| compound | space group | system | method | remark | result |
|---|---|---|---|---|---|
| monoclinic (P21/c) HfO2 with Sn on 6.25% of the cation sites | - | stress-free, one quasi-random Hf30Sn2O64 cell | DFT-HSE06 | not checked against measurements | pseudocubic lattice parameter, shortest axis 5.127 Å; intermediate axis length of the pseudocubic unit cell 5.162 Å; largest pseudocubic lattice parameter 5.314 Å |
| amorphous 5:1:6 indium-gallium-zinc oxide | - | Zn atom (neighbours O at 1.96, 1.97, 1.97 and 2.14 Å; H at 1.73 Å; nearest metal Zn at 2.65 Å; 1.73 Å from the defect) at interstitial H (charge 0; as H on metal; nearest metals Zn at 1.7 Å, Zn at 1.7 Å, In at 3.0 Å, Ga at 3.3 Å and Zn at 3.7 Å) | HSE06 on r²SCAN geometries | a learned potential made the glass; the structure isn't a minimum in HSE06; this form is never the stable one in HSE06 | site-projected s spin magnetisation (PAW sphere) -0.012 electrons; p-orbital spin population in the atom's PAW sphere -0.007 electrons; nd↑ − nd↓ in the atom's PAW sphere 0.084 electrons |
| antipolar orthorhombic (Pbca) Hf0.5Zr0.5O2 with Ga on 6.25% of the cation sites, Sc on 6.25% of the cation sites and compensating vacancies on 3.12% of the O sites | - | stress-free, one quasi-random Hf14Zr14Ga2Sc2O62 cell | r²SCAN+rVV10 | not checked against measurements | pseudocubic lattice parameter, shortest axis 5.014 Å; intermediate axis length of the pseudocubic unit cell 5.055 Å; largest pseudocubic lattice parameter 5.205 Å |
| amorphous AlN | - | one N2 molecule, at one cell's lowest site, centred 2.19 Å from the nearest atom of the undisturbed glass, closest contact N to N 2.27 Å, at rest | r²SCAN+rVV10 | a learned potential made the glass; for the intact gas, which may also react with the glass; the gas is partly an ion, which semilocal DFT favours | highest harmonic frequency from the guest-only partial Hessian 2230 1/cm; harmonic wavenumber ν̃ of the 2nd highest guest mode in a rigid glass matrix 410 1/cm; harmonic vibrational frequency of the guest's 3rd highest mode with the glass atoms frozen 380 1/cm; 4th highest harmonic normal-mode frequency of the gas species with the glass network fixed 330 1/cm; 5th highest harmonic normal-mode frequency of the gas species with the glass network fixed 250 1/cm; 6th highest harmonic normal-mode frequency of the gas species with the glass network fixed 140 1/cm |
| CH3C(CH3)O* dissociation into CH3CCH3* and O* on the Si-terminated C49-TiSi2(021) surface (a < c < b) | - | - | rev-vdW-DF2 | not checked against measurements; the surface itself rearranges | ΔEr (each adsorbed species calculated separately) -0.58 eV |
| wurtzite ZnO | P63mc, no. 186 | interstitial N atom, charge +1, spin 1, about Cs symmetry, nucleus: Zn with 4 O at 1.92 to 2.13 Å, 2.85 Å from the atom with the most spin | r²SCAN on HSE06 geometries | the isotropic part lacks core polarization | a_iso(⁶⁷Zn) 3.63 MHz; axial hyperfine parameter b(⁶⁷Zn) (where A∥ = a + 2b) 1.10 MHz |
| Si-I | - | interstitial Zr atom, charge 0, spin 1, about C3v symmetry, nucleus: Si with 4 Si at 2.31 to 2.35 Å, 4.84 Å from the atom with the most spin, mean of 3 alike | r²SCAN on HSE06 geometries | the ground state is unsure; not fully relaxed | ∫(ρ↑ − ρ↓) dV over the atom's Voronoi cell 0.013 electrons |
| α-cristobalite SiO2(101) with 4.9 single Si-OH groups per nm² | - | reaction O-SiCl3* + H → O-SiCl2* + HCl (ligand's removal by a hydrogen atom; following O-H* + SiCl4 → O-SiCl3* + HCl; the grafted Si is bonded to one O of the surface), 1.63 nm² cell | ωB97M-V//r²SCAN+rVV10 | not checked against measurements | reactant adsorption energy (negative if bound) 0.01 eV; reaction energy ΔE, separated reactants → separated products 0.40 eV; reaction energy ΔE, separated reactants → adsorbed products (before desorption) 0.10 eV; E_des of the gaseous product 0.31 eV |
| neutral K atom interacting with a neutral Y atom in vacuum | - | lowest electronic state found, head-on collision, by centre-of-mass energy | scalar-relativistic ωB97M-V | not checked against measurements | closest-approach distance at 1 eV 2.508 Å; closest-approach distance at 3 eV 2.134 Å; closest-approach distance at 10 eV 1.763 Å; closest-approach distance at 30 eV 1.431 Å; closest-approach distance at 100 eV 1.089 Å; closest-approach distance at 300 eV 0.816 Å |
| the gas-phase dissociative ionization e⁻ + IMe → C5H7N2⁺ (SMILES [CH2]n1[c-][n+](C)cc1) + H + 2 e⁻ | - | parent molecule: 1,3-dimethylimidazol-2-ylidene | ωB97M-V//ωB97X-D3(BJ) | - | thermochemical reaction threshold ΔE(0 K) 10.76 eV |
| the gas-phase dissociation SeO(OH)2 → SeO(OH) + OH | - | - | PBE0-D3(BJ)//ωB97X-D3(BJ) | not checked against measurements | BDE at 0 K 2.76 eV |
| PtCaGe2 | Immm, no. 71 | r2SCAN structure, axes a < b < c | LAK + Boltzmann transport with a constant mean free path | the same calculation in r2SCAN missed its lab check; so anisotropic that a polycrystal's value can lie far from the mean | nH(295 K) from the magnitude of the mean Hall coefficient 9.45 ×10²² cm⁻³; Hall-effect mobility at 295 K per nm of carrier mean free path 0.289 cm² V⁻¹ s⁻¹ |
| gas-phase reaction IrCp(C4H6) → Ir(C4H6) + Cp | - | C4H6: butadiene | a collision-limit estimate on PBE0-D3(BJ) | not checked against measurements | common logarithm of an upper bound on the high-pressure-limit rate constant in s⁻¹ at 200 °C -36.3; common logarithm of an upper bound on the high-pressure-limit rate constant in s⁻¹ at 300 °C -26.3; common logarithm of an upper bound on the high-pressure-limit rate constant in s⁻¹ at 400 °C -19.3 |
| Sr-substituted m-phase HfO2 (P21/c) with a Sr cation fraction of 3.12% and a compensating O-vacancy fraction of 1.56% | - | clamped to the polar phase's (111) plane at -1% biaxial strain, in its own lowest orientation, one quasi-random Hf31SrO63 cell | DFT-r2SCAN | not checked against measurements; the monoclinic phase is strongly distorted | energy difference from the polar Pca2_1 film, E − E_film(Pca2_1) 19.9 meV per formula unit |
| wurtzite Ga0.75Sc0.25N with 8.33% La on the cation sublattice | - | stress-free, one quasi-random Ga32Sc12La4N48 cell, uniform polarization reversal through the layered hexagonal structure | DFT (LDA) | not checked against measurements | polarization switching barrier 236.6 meV per formula unit; energy of the polarization-reversed state with respect to the starting state, for a fixed dopant arrangement 12.7 meV per formula unit; spontaneous polarization Ps (half the switched charge along c) 114.8 μC/cm² |
| RuAl(110) surface (CsCl prototype) with one tantalum adatom per simulation cell | - | 101 Å² surface cell | LAK + Boltzmann transport | the same calculation in r2SCAN missed its lab check on pure metals | 1 − p, with p the Fuchs specularity parameter (0 for specular reflection) 0.626; dρ/d(1/t) per surface in the thick-film limit, averaged over transport directions 6.85 μΩ cm nm; one surface's contribution to (ρ − ρ0)d in a thick film with current along [001] 2.26 μΩ cm nm; one surface's contribution to (ρ − ρ0)d in a thick film with current along [1-10] 11.45 μΩ cm nm; diffuse electron scattering cross section per defect 21.9 Å²; Δ(ρd) at 1 defect/nm², relative to the clean surface 2.40 μΩ cm nm |
| gas-phase ion-pair formation e⁻ + IrCp(CNMe) → Ir(CNMe)⁺ + Cp⁻ + e⁻ | - | CNMe: methyl isocyanide | r²SCAN-D4//ωB97X-D3(BJ) | not checked against measurements; a ground state's spin is unsure | thermochemical reaction threshold ΔE(0 K) 8.95 eV |
| freestanding HfO2 membrane with (101) faces and 6 cation layers, derived from the tetragonal P42/nmc polymorph | - | indexed on a 3.6 × 3.6 × 5.2 Å cell, bare, doped with 2 Sc for Hf and 1 O vacancy per 45 Å² cell, dopants in the second cation layer | one-shot HSE06 on r²SCAN+rVV10 orbitals and geometries | not checked against measurements; the doped film is only metastable | solution energy (taking up bixbyite Sc2O3 and giving off monoclinic HfO2) -0.219 eV per Sc |
| oxygen vacancy with incorporated sulfur near the interface between amorphous Al2O3 and the amorphous InGaZnO4 beneath it | - | 0.4 Å into the amorphous Al2O3 from interface 2 | HISS | one site in one model; one charge is only metastable; a nearby site is lower; a lower state of another sort isn't counted; includes a wider rearrangement of the stack; the same calculation in HSE06 missed its lab check | +2/+1 CTL referenced to the VBM of amorphous InGaZnO4 4.75 eV |
| hcp Ru(0001)–bcc Mo(110) contact | - | listed from the bottom up, matched at 15:14 surface cells, strained by up to 1.4%, each crystal's close-packed rows turned from the last one's by 11° | RPBE | the same calculation in r2SCAN missed its lab check; an idealized interface | Wa for Mo over Ru 4.26 J/m^2 |
| neutral K atom interacting with a neutral V atom in vacuum | - | lowest electronic state found, relative to the separate atoms | scalar-relativistic r²SCAN | not checked against measurements; r2SCAN's free V atom has a configuration that isn't the lowest in CCSD(T) | E_int at R = 2.4 Å 0.127 eV; E_int at R = 2.6 Å -0.239 eV |
| SiH2 adsorbate on the Si termination of TiSi(210) (axis convention b < c < a) | - | - | rev-vdW-DF2 | - | shortest silicon-silicon bond from adsorbate to surface 2.36 Å; minimum bond length from adsorbed-species silicon to surface titanium 2.51 Å; minimum bond length from adsorbed-species hydrogen to surface titanium 1.93 Å; maximum Si-H bond length within the adsorbate 1.61 Å |
| SiHCl2⁺ formation from gas-phase SiHCl2Br (e⁻ + SiHCl2Br → SiHCl2⁺ + Br + 2e⁻) | - | - | B2GP-PLYP-D3(BJ)//ωB97X-D3(BJ) | not checked against measurements | thermochemical reaction threshold ΔE(0 K) 11.68 eV |
| beta-Si3N4 | - | Si vacancy, charge -2, on the N site with 3 Si at 1.73 Å, atom: N with 2 Si at 1.62 to 1.63 Å, 1.9 Å from the defect | DFT-r2SCAN | - | ground-state partial charge on nitrogen from Bader analysis -2.22 e; Δq_Bader(N) relative to the pristine bulk 0.09 e |